First-principles data

With HSE06, we obtain for zirconium on the hafnium site in Hf2Mo3Si (space group P63/mmc, No. 194) (doped with 25% zirconium) a density of states within about 0.4 eV of the Fermi energy of 0.581 states/eV per atom.
Calculations on neutral antisite gallium on the aluminum sublattice (site 1 of 4) in Ga2Al4P3As3 (space group Pm, No. 6) (supercell size: 24 atoms) with r²SCAN yield a calculated largest gap near E_F of 1.637 eV and a calculated electronic gap between occupied and empty levels of 1.637 eV.
Calculations on a (1 0 0)-oriented surface of Fe3Co (space group P4/nmm, No. 129) (5.6 Å slab) with PBEsol yield a magnetic moment of 2.45 μ_B/atom.
Calculations on sulfur on the fluorine site in SrMnF6 (space group R-3m, No. 166) (1 in every 24 substituted) with PBEsol (remark: doubtful: the cell isn't fully relaxed) yield a substitution energy E_sub of 4.83 eV.
Calculations on carbon on the oxygen site (site 5 of 5) in Y2GeO5 (yttrium oxyorthogermanate) (space group C2/c, No. 15) (1 in every 20 substituted) with r²SCAN yield a substitution energy E_sub of 8.22 eV.
Calculations on barium on the lanthanum site (next to 4 Fe and 10 Sn) in La3Fe2Sn7 (space group P2/m, No. 10) (1 in every 6 substituted) with HSE06 yield a density of states within about 0.4 eV of the Fermi energy of 0.403 states/eV per atom, an electron spin polarization in an energy window around E_F of -28.39 %, a net spin magnetisation per cell of 9.837 μ_B and a largest local magnetic moment (spin contribution) of 2.810 μ_B.
Calculations on TiRh8 (space group I4/mmm) with N12 (remark: doubtful: it includes the strain energy of another functional's geometry) yield an E_f of -0.25 eV atom⁻¹.
With PBEsol, we obtain for a film, in (110) orientation, of Co2Pt2NiAl (thickness of about 8 Å, with substitution of the outermost Al by Cu) an E_vac − E_F of 5.15 eV.
With r²SCAN, we obtain for the (110) surface of Ir5Rh (space group Amm2) (3.5 Å film) (remark: doubtful: it includes the strain energy of another functional's geometry) an E_surf of 2.70 J/m².
Calculations on 1T-niobium diselenide with r2SCAN-L yield a density of states within about 0.4 eV of the Fermi energy of 0.556 states/eV per atom.
Calculations on Co4Pt3Pd2Ni (space group P4/mmm, No. 123) with HSE06 (remark: doubtful: the cells may be in different spin or electronic states, so their differences needn't come from the stated change) yield a magnetic moment of 1.16 μ_B/atom.
With HSE06, we obtain for the (100) surface of Pt7SnSb2 (space group I4/mmm) (5.9 Å film) (remark: doubtful: it includes the strain energy of another functional's geometry) an E_surf of 1.40 J/m².
Calculations on tantalum on the niobium site in NiNbP2 (space group P63/mmc, No. 194) (1 in every 8 substituted) with PBEsol yield a density of states within about 0.4 eV of the Fermi energy of 0.395 states/eV per atom.
Calculations on Zr3TiVAg (space group I4/mmm, No. 139) with SevenNet-0 (machine-learned potential) yield a Debye characteristic temperature from elastic data of 204.5 K.
With rVV10, we obtain for HfTiSSe3 (space group C2/m, No. 12) an E_f of -1.26 eV atom⁻¹.
With HSE06, we obtain for the (110) surface of CaBiO2I (space group Cmcm) (5.2 Å film) an ionisation energy of 5.84 eV.
Calculations on a neutral vacancy on the bromine sublattice in PH4Br (phosphonium bromide) (space group P4/nmm, No. 129) (supercell size: 48 atoms) with LDA (remark: doubtful) yield a net spin magnetisation per cell of 0.481 μ_B and a largest local magnetic moment (spin contribution) of 0.036 μ_B.
Calculations on a neutral vacancy on the selenium sublattice (site 4 of 6) in WMo3Se6Te2 (space group Pm, No. 6) (24-atom cell, chemical potentials of the pure elements) with rVV10 yield a formation energy of 3.04 eV.
With HSE06, we obtain for nitrogen on the sulfur site (next to 1 Cd and 3 Mg) in Mg2Cd3S3Se2 (space group Cm, No. 8) (1 in every 9 substituted) a calculated electronic gap between occupied and empty levels of 0.000 eV.
Calculations on HfPt2Se4S2 (space group P1, No. 1) with rev-vdW-DF2 (remark: doubtful: the cells may differ in a second way, such as a distortion that only some of them made, so their differences needn't come from the stated change) yield a cell volume per atom of 21.7 Å³ per atom.
With r²SCAN, we obtain for Sr4Ag3AuBi4 (space group P-43m) a Debye characteristic temperature from elastic data of 166.2 K.
With PBEsol+DMFT, we obtain for a film, in (100) orientation, of CaNiCN (about 9 Å thick, orientation given in the ordered crystal's axes, with lead in place of the outermost calcium) a calculated electronic band gap of 0.00 eV.
Calculations on a neutral vacancy on the oxygen sublattice (next to 1 Nb) in VNbW2O10 (space group P4mm, No. 99) (supercell size: 28 atoms) with r²SCAN yield a mean outward relaxation of the nearest neighbours around the defect of 0.215 Å and a maximum displacement of a host atom from its unrelaxed position of 0.215 Å.
Calculations on SnTe2 (space group P63mc) with r2SCAN+D3(BJ) yield a lattice parameter a of 4.149 Å and a c of 12.78 Å.